With HISS, we obtain for an Al vacancy near the interface of Al2O3 on Al0.25Ga0.75N(0001) (6.0 Å into the Al0.25Ga0.75N from interface 1, the Ga face, (0001), of Al0.25Ga0.75N against Al2O3, at a site bonded to 4 N) (remark: one site in one model; a broken-symmetry spin state; the same calculation in HSE06 missed its lab check) an effective electron correlation energy, U_eff, of the defect in charge state 0 of 0.20 eV. Calculations on F transfer to the surface (WOF4* → WOF3* + F*) on the Si-terminated (112) slab of tetragonal WSi2 with a preadsorbed O layer of 12.1 atoms nm⁻² (1.24 nm² surface supercell) with RPBE//rev-vdW-DF2 (remark: this method puts whole depositions too far uphill; the surface itself rearranges; an adsorbed state may be short-lived; it may split as it lands; the layer rearranges into a higher form than its reference, and a lower one may exist; may include a further rebuilding of the surface) yield a ΔE of reaction with adsorbates at infinite separation of -0.29 eV. With ωB97X-D3(BJ), we obtain for GeH4 + CH3CH2OH → GeH3OCH2CH3 + H2 (gas-phase protonolysis) a ΔSr(T = 298 K, P = 1 bar) of -21.4 J/(mol K) and a ΔZPE of reaction of -15.7 kJ mol⁻¹. Calculations on the 180° domain wall parallel to (11-20) in Al0.667Mg0.167Hf0.167N (wurtzite, P6_3mc) (a-plane (armchair) inversion domain boundary, one random occupation of 240 lattice sites) with r2SCAN on r2SCAN+rVV10 geometries (remark: not checked against measurements) yield a domain wall energy of 238 mJ/m² and an average Peierls-type barrier for one-step motion of a flat domain wall of 159 mJ/m². Calculations on zinc blende GaN with Fe on 8.33% of the cation sites (stress-free, one quasi-random Ga44Fe4N48 cell) with r²SCAN (remark: not checked against measurements; an electronic state is unsure) yield an a-axis lattice parameter of 4.504 Å. Calculations on diffusion of the interstitial F in bulk CsCl-type IrAl with r²SCAN (remark: not checked against measurements) yield a diffusion barrier of 0.49 eV. Calculations on the band of the rock of CH3 bonded to O (mixed with the bend of OH bonded to Si; 7 modes per cell) at the reacting site before the step O-H* + O-Hf(OMe)3* → (O)2Hf(OMe)2* + MeOH (earlier: Hf(OMe)4 monomer binds at O-H and loses OMe as MeOH) on OH-terminated amorphous SiO2 (4.1 OH nm⁻²) (1.5 nm² supercell) with r2SCAN+rVV10 (remark: such values missed their lab check in r2SCAN+rVV10; one small patch, and a learned potential made the glass) yield a harmonic freq. (intensity-weighted avg.) of 1187 cm-1 and a harmonic wavenumber with deuterium substituted for hydrogen of 905 cm-1. Calculations on the band of the antisymmetric N-C stretch of CH3 bonded to N (mixed with the rock of CH3 bonded to N; the higher in wavenumber of 2 such; one mode per cell) at the reacting site after the step SiMe3(NMe2) → SiMe3* + NMe2* on bare tungsten (110) substrate (1.1 nm² supercell) with r2SCAN+rVV10 (remark: not checked against measurements; the product may have lower forms) yield an IR intensity per cell with the field normal to the surface of 0.0 km/mol. With PBEsol on HSE06 geometries, we obtain for the complex formed by a vacant arsenic site and a boron dopant on a gallium site in zinc blende gallium arsenide [F-43m] (charge 0, spin 1/2, about Cs symmetry, nucleus: Ga with 3 As at 2.50 to 2.62 Å and 1 Ga at 2.86 Å, 4.15 Å from the atom with the most spin, mean of 2 alike) (remark: this charge is never the stable one) a Voronoi atomic spin population ρ of 0.013 electrons. Calculations on the gas-phase oxidative addition Mo(EtCp)2 + CH4 → MoH(EtCp)2(CH3) with transition-state theory with Eckart tunneling on PW6B95-D3(BJ)//ωB97X-D3(BJ) (remark: the same calculation in ωB97M-V missed its lab check on rates; needs a change of spin, so may be far slower; another path, which needs no crossing of spins, may set the rate; may be far slower at low pressure) yield a base-10 logarithm of the bimolecular rate constant in cm³ molecule⁻¹ s⁻¹ for the singlet path at 100 °C in the high-pressure limit of -22.3, a base-10 logarithm of the bimolecular rate constant in cm³ molecule⁻¹ s⁻¹ for the singlet path at 200 °C in the high-pressure limit of -20.7, a base-10 logarithm of the bimolecular rate constant in cm³ molecule⁻¹ s⁻¹ for the singlet path at 300 °C in the high-pressure limit of -19.5 and a base-10 logarithm of the bimolecular rate constant in cm³ molecule⁻¹ s⁻¹ for the singlet path at 400 °C in the high-pressure limit of -18.7. With rev-vdW-DF2//r2SCAN+rVV10, we obtain for a neutral Te atom on Si's site in H-terminated Si(001)-(2×1) under −3.0% in-plane strain (surface cell area 2.22 nm²) (remark: r2SCAN+rVV10 missed its lab check) an E_seg from the 9th to the 1st (top) atomic layer with that site's H going to the gas as ½ H2, negative if favorable of -1.58 eV. With PBEsol, we obtain for the band of the Al-Cl stretch of Cl bonded to Al (one mode per cell) at the reacting site after the step HfCl4 → HfCl3* + Cl* on bare aluminum (111) substrate (1.1 nm² supercell) (remark: not checked against measurements; the product may have lower forms) an IR intensity per cell with the field normal to the surface of 10 km/mol. Calculations on the SiH2(NH2)-H cluster (H-rich nitride or polysilazane model) with its Si-H bond oxidized by HO2⁻ in water (1 M etchant, +3 explicit H2O, multi-step oxidation) with r2SCAN-D4/SMD//B3LYP-D4 (remark: this method missed its lab check) yield a Gibbs energy of the fourth transition state relative to the separated reactants (H-O forms, Si-H breaks and O-O breaks, 25 °C) of 2.2 kJ/mol and a product-complex free energy at 25 °C, referenced to the free reactants of -440.7 kJ mol⁻¹. Calculations on an O atom (bonded to 1 Ga and 2 Zn; 3.98 Å from the defect) at an O vacancy holding one H (charge -1; as H on metal; the missing O was bonded to 2 Ga and 1 Zn; nearest metals Ga at 1.5 Å, Ga at 1.6 Å, Zn at 2.0 Å, Ga at 3.5 Å and Zn at 3.5 Å) in amorphous multicomponent oxide with In, Ga and Zn cations in a mole ratio of 1:3:2 with r²SCAN (remark: such values missed their lab check; a learned potential made the glass; metals trap two of the electrons, and in HSE06 such forms are almost never as stable as charge +1) yield a C_Q(¹⁷O) of -3.22 MHz and an EFG tensor asymmetry of 0.57. With ωB97M-V/SMD//B3LYP-D4, we obtain for the intermediate of HF-mediated Ti-N bond scission in TiF3-NHTi(OH)3 (cluster model of the surface oxide on Ti nitride) in water (3 further explicit waters, etchant at 1 mol/L, a path on which the metal first binds the new group; at this point: with the bond whole and a new group other than water on the metal) a Wiberg bond order between the central Ti and the leaving N of 0.41, a central Ti atomic charge (IAO) of 1.64 e, a net atomic charge of the leaving N from IAO population analysis of -0.94 e and a Wiberg index of the Ti–O bond just formed of 0.35. With rev-vdW-DF2, we obtain for the saddle-point configuration for an inward O hop at the Pt(111) surface (weakest-bound atom of a 4.2 atoms/nm² O adlayer (2 per supercell), between its preferred adsorption site and its preferred subsurface site in the top 2.15 Å, others still adsorbed) a maximum displacement of a substrate atom due to all O atoms in the supercell of 0.78 Å and an O-induced host strain energy (supercell total for all O atoms) of 1.91 eV. Calculations on a Zn atom (bonded to 4 O; 2.73 Å from the defect) at an O vacancy holding one H (charge -1; as H on metal; the missing O was bonded to 4 Zn; nearest metals Zn at 1.8 Å, Zn at 1.8 Å, Zn at 2.0 Å, Zn at 2.2 Å and Ga at 3.1 Å) in a-GaZnO (Ga:Zn = 1:2) with HSE06 on r2SCAN geometries (remark: such values missed their lab check; a learned potential made the glass; it may ionize in a larger cell; metals trap two of the electrons, and in HSE06 such forms are almost never as stable as charge +1) yield a QCC C_Q for Zn-67 of 15.7 MHz. Calculations on thermal ALD of NiAl on Al-terminated NiAl(100) from NiCp(NO), then AlCl3, then H2 (doses: 10 Pa for 2 s then 100 Pa for 10 s then 100 Pa for 10 s, with 5 s purges) with a mean-field microkinetic model on r2SCAN+rVV10//rev-vdW-DF2 (worse than guessing on published processes) (remark: this model missed its lab check; growth from the precursor alone may be false; the precursor already loosens a ligand as it lands; the model has no sink for the precursor's carbon, so any that stays limits growth; saturation is unsure, as dense layers rebuild the surface; no growth of NiAl, with solid AlN favoured; that may be false, as this functional puts deposition too far uphill) yield a net Al gain per ALD cycle at a substrate temperature of 400 °C of 0.013 atoms/nm² and a net Ni gain per ALD cycle at a substrate temperature of 400 °C of 0.011 atoms/nm². With LAK on r2SCAN geometries, we obtain for an O atom (bonded to 3 In and 1 Zn; 3.10 Å from the defect) at an O vacancy (charge 0; the missing O was bonded to 3 In; nearest metals In at 1.6 Å, In at 1.7 Å, In at 2.0 Å and In at 3.8 Å) in a-InZnO (In:Zn = 5:1) (remark: such values missed their lab check; a learned potential made the glass) a C_Q(¹⁷O) of -2.07 MHz. Calculations on a Ga atom (bonded to 4 O; 2.51 Å from the defect) at interstitial H (charge +1; as a hydroxyl; nearest metals Ga at 2.5 Å, In at 2.6 Å, Zn at 2.7 Å, In at 2.8 Å and Ga at 2.8 Å) in amorphous multicomponent oxide with In, Ga and Zn cations in a mole ratio of 2:3:1 with r²SCAN (remark: not checked against measurements; a learned potential made the glass; without the cell's charged background, about 0.2 eV higher per unit of positive charge; with the core hole its sign may differ) yield a Ga 1s BE shift (initial state only) vs. mean Ga BE of the defect-free film of -0.11 eV and an initial-state gallium 1s core-electron binding energy minus that of the same atom without the defect of 0.33 eV. Calculations on an O atom (bonded to 1 In, 1 Ga and 2 Zn; 3.18 Å from the defect) at an O vacancy (charge 0; the missing O was bonded to 2 Ga and 2 Zn; nearest metals Ga at 1.3 Å, Zn at 1.8 Å, Zn at 2.0 Å, Ga at 2.4 Å and Ga at 3.2 Å) in amorphous multicomponent oxide with In, Ga and Zn cations in a mole ratio of 1:2:1 with LAK on r2SCAN geometries (remark: such values missed their lab check; a learned potential made the glass; includes a lasting rearrangement of the glass) yield a C_Q(¹⁷O) of 2.75 MHz. Calculations on a C atom (bonded to O and Mo; one of 5 alike) of intact adsorbed Mo(CO)6 on bare β-Ga2O3(010) (coverage 0.73 per nm²) with r2SCAN ΔSCF on r2SCAN+rVV10 geometries (remark: not checked against measurements; the surface is metastable, as it has a lower form; less sure, as electrons probably drifted into a level that the hole pulls down) yield a core-level C 1s binding-energy shift relative to C bonded to O and Mo in gaseous hexacarbonylmolybdenum of -0.01 eV and a final-state (screening) part of the C 1s shift (relative to C bonded to O and Mo in gaseous hexacarbonylmolybdenum) of -1.11 eV. With r²SCAN, we obtain for gallium antimonide (GaSb) [F-43m] (sheared along [11-2] on the (111) plane with hydrostatic pressure held at 4 GPa, remaining stresses relaxed, stress and strain referenced to the hydrostatically compressed crystal) a length of the most stretched Ga–Sb bond at 0% shear strain of 2.600 Å, a length of the most stretched Ga–Sb bond at 1.4% shear strain of 2.602 Å, a length of the most stretched Ga–Sb bond at 3.5% shear strain of 2.606 Å, a length of the most stretched Ga–Sb bond at 7% shear strain of 2.613 Å, a length of the most stretched Ga–Sb bond at 10.5% shear strain of 2.619 Å and a length of the most stretched Ga–Sb bond at 14% shear strain of 2.626 Å. With r²SCAN, we obtain for diffusion of the interstitial N along the coincidence interface of Al3Sc(111) with Ru(0001) (matched at 3:13 surface cells, rotated by 16.1°, Ru strained by 2.7% and 2.7%) (remark: this method missed its lab check; an idealized interface) an activation energy for migration along [10-1] of 1.05 eV, an activation energy for migration along [-12-1] of 1.05 eV, a lowest-direction migration energy relative to bulk of -0.01 eV and a migration barrier in the easiest direction minus the bulk's, plus the segregation energy of -0.70 eV. With HSE06 on r2SCAN geometries, we obtain for Mn interstitial at the interstitial-type Frank partial dislocation in silicon (Si) [Fd-3m] (Burgers vector 1/3⟨111⟩, line along ⟨110⟩, fault plane (111), core structure: 5/7 ring, with every atom fourfold, one defect per 15.4 Å of line) (remark: the same calculation in r2SCAN missed its lab check) an Eb to the dislocation (Eb > 0 attractive), EF − E_VBM = 0.19 eV of 0.55 eV and an Eb to the dislocation (Eb > 0 attractive), EF − E_VBM = 0.8 eV of 0.82 eV. With r²SCAN, we obtain for V_O with added F near the a-Al2O3/a-SiO2 interface (z = 2.6 Å into amorphous Al2O3, with z = 0 at interface 1) (remark: one site in one model; not checked against measurements) an energy to release F to an interstitial site 5.1 Å into amorphous Al2O3, Fermi level at mid-gap of amorphous Al2O3 of 2.12 eV. With r²SCAN, we obtain for polar orthorhombic (Pca21) ZrO2 with Ga on 6.25% of the cation sites and compensating vacancies on 1.56% of the O sites (epitaxially strained to the (001) plane of the polar phase at +1% biaxial strain, in its own lowest-energy orientation, single Zr30Ga2O63 SQS) (remark: not checked against measurements) a shortest axis of the pseudocubic unit cell of 5.039 Å, a median of the three pseudocubic lattice parameters of 5.112 Å and a long-axis lattice parameter of the pseudocubic cell of 5.333 Å. With r²SCAN, we obtain for a magnesium dopant on an aluminum site in purple plague (AuAl2) [Fm-3m] (remark: not checked against measurements) a Mg impurity formation energy, referenced to bulk Mg and bulk Al of 0.09 eV. With PBEsol on HSE06 geometries, we obtain for the complex formed by a sulfur dopant on an oxygen site and a lanthanum dopant on a hafnium site in monoclinic hafnium oxide (charge 0, spin 1/2, on the O site with 3 Hf at a mean 2.08 Å, about C1 symmetry, nucleus: La with 6 O at 2.24 to 2.45 Å and 1 S at 2.94 Å, part of the defect, 2.94 Å from the atom with the most spin) (remark: this charge is never the stable one; the isotropic part lacks core polarization) a ¹³⁹La isotropic hyperfine coupling constant of 36.8 MHz and an anisotropic HF constant b of ¹³⁹La (defined by A∥ = a + 2b) of 16.6 MHz. Calculations on Ru replacing Cu at the (211) twin in θ-phase CuAl2 (boundary loaded with 2.71 solute atoms per nm²) with LAK + Landauer transport (remark: the same calculation in r2SCAN missed its lab check on pure metals' clean boundaries; may include another fault beside the boundary; may not be converged) yield a change in specific resistance relative to the clean grain boundary of 0.192 fΩ m², a specific resistance (resistance × area) of 1.14 fΩ m², an average probability of electron reflection of 51.5 % and a ballistic Landauer conductance per unit area of 0.4521 ×10¹⁵ S/m². With r²SCAN, we obtain for a rhenium substitutional in osmium (Os) [P6_3/mmc] (remark: not checked against measurements) a heat of solution of Re from bulk rhenium of -0.36 eV. Calculations on the complex formed by a vacant magnesium site and a scandium dopant on a magnesium site in rock salt magnesium oxide (charge +2, spin 3/2, about C2v symmetry, nucleus: Mg with 6 O at 2.03 to 2.20 Å, 4.78 Å from the atom with the most spin, mean of 2 alike) with PBEsol on HSE06 geometries (remark: the isotropic part lacks core polarization) yield an isotropic HFCC of magnesium-25 of 0.83 MHz and an anisotropic ²⁵Mg hyperfine coupling constant b (A∥ = a + 2b) of -0.17 MHz.